Simulation summary

* In4GaAsSb4 in Imm2, +2.4% biaxial strain in the (001) plane: optPBE-vdW average volume per atom 35 A^3/atom
* ordered Cd0.5Zn0.5SiAs2 in I-4, no. 82: PET-MAD-S 1.6 (machine-learned potential) elastic stiffness constant C44 50.50 GPa, Poisson's ratio νH in the Hill approximation 0.256, aggregate compressional wave velocity VP 4.923 km s⁻¹, transverse acoustic velocity vT in polycrystalline form 2.820 km s⁻¹, Debye temperature from elastic constants 329.3 K
* PtAu5 in Cmmm, no. 65, (100)-plane biaxial strain: -1.2%: AM05 near-Fermi-level density of states (DOS, window half-width ≈ 0.2 eV) 0.311 states/eV per atom
* PbGe4C in I-4m2, no. 119, at 3 gigapascals: HISS softest optical mode frequency at q = 0 (negative if unstable) 37.99 1/cm
* AlBN2 in Pmn21, no. 31, -1.5% (001) biaxial strain, out-of-plane dimension fixed: r²SCAN ΔE vs. the undeformed cell 8.778 meV atom⁻¹, avg. in-plane stress (+ = tension) -11.48 GPa
* KF2 in I4/mmm: HSE06 (remark: without LO-TO splitting) highest optical phonon frequency at Γ 450 1/cm
* InGa5BSb7 in R3m, no. 160: PET-OMAD-S (machine-learned potential) (remark: without LO-TO splitting) highest optical phonon frequency at Γ 527 1/cm
* Ti2NAs in R3m, no. 160: r²SCAN intrinsic resistivity at 300 K 23 μΩ·cm